With DFT-LDA, we obtain for MgAu2SiS4 in I-42m a lowest optical phonon frequency at Γ (imaginary shown as negative) of -44.68 cm-1.